1. intermediate in the aqueous cleavage of the Si-O bond of SiF-O at a corner of the cube Si8O12, whose other corners bear H (a cluster model of SiO2) by acid hydrolysis with H3O⁺, 3 further explicit waters, etchant at 1 mol/L, associative path; at this point: adduct: ωB97M-V/SMD//B3LYP-D4 Si-O WBO (bond to leaving group) 0.57, partial charge on the central Si from IAO population analysis 1.95 e, charge of the departing O atom in the intrinsic atomic orbital basis -0.99 e
2. the fourth transition state in the aqueous cleavage of the Si-O bond of SiF3-OSi(OH)3 (a cluster model of SiO2) by water (helped by F⁻), 3 further explicit waters, etchant at 1 mol/L, associative path; at this point: Si-O breaks: ωB97M-V/SMD//B3LYP-D4 Si-O WBO (bond to leaving group) 0.08, partial charge on the central Si from IAO population analysis 2.01 e, charge of the departing O atom in the intrinsic atomic orbital basis -0.91 e
3. the second intermediate in the aqueous cleavage of the Si-O bond of SiF3-OSi(OH)3 (a cluster model of SiO2) by water, no further explicit waters, etchant at 1 mol/L, associative path; at this point: adduct: ωB97M-V/SMD//B3LYP-D4 Si-O WBO (bond to leaving group) 0.32, partial charge on the central Si from IAO population analysis 2.06 e, charge of the departing O atom in the intrinsic atomic orbital basis -0.83 e
4. second intermediate in the aqueous cleavage of the Si-O bond of SiF3-OZr(OH)3 (a cluster model of a silicate of Zr) by acid hydrolysis with H3O⁺, 3 further explicit waters, etchant at 1 mol/L, associative path; at this point: adduct: ωB97M-V/SMD//B3LYP-D4 Si-O WBO (bond to leaving group) 0.51, partial charge on the central Si from IAO population analysis 2.03 e, charge of the departing O atom in the intrinsic atomic orbital basis -0.84 e
5. the third intermediate in the aqueous cleavage of the Si-O bond of SiF3-OGa(OH)2(H2O) (a cluster model of a silicate of Ga) by HF2⁻, 3 further explicit waters, etchant at 1 mol/L, associative path; at this point: adduct: ωB97M-V/SMD//B3LYP-D4 Si-O WBO (bond to leaving group) 0.44, partial charge on the central Si from IAO population analysis 2.00 e, charge of the departing O atom in the intrinsic atomic orbital basis -0.83 e
6. second transition state in the aqueous cleavage of the Si-O bond of Si(OH)3-OPO(OH)2 (a cluster model of phosphosilicate glass) by H2F3⁻, 3 further explicit waters, etchant at 1 mol/L, associative path; at this point: 2 H transfers: ωB97M-V/SMD//B3LYP-D4 Si-O WBO (bond to leaving group) 0.59, partial charge on the central Si from IAO population analysis 1.92 e, charge of the departing O atom in the intrinsic atomic orbital basis -0.98 e
7. second intermediate in the aqueous cleavage of the Si-O bond of Si(OH)3-OB(OH)3⁻ (a cluster model of borosilicate glass) by water (helped by NH3), 3 further explicit waters, etchant at 1 mol/L, associative path; at this point: adduct: ωB97M-V/SMD//B3LYP-D4 Si-O WBO (bond to leaving group) 0.38, partial charge on the central Si from IAO population analysis 1.86 e, charge of the departing O atom in the intrinsic atomic orbital basis -0.74 e